compound  method  shortest nearest-neighbor distance across the interface [angstrom]  interfacial dipole [eV]
hexagonal SrAgP(10-10) covered by cubic YMg(100)  r²SCAN+rVV10  2.68  -0.56
rhombohedral Bi2Se3(0001) covered by cubic RuAl(111)  r²SCAN+rVV10  2.48  -0.82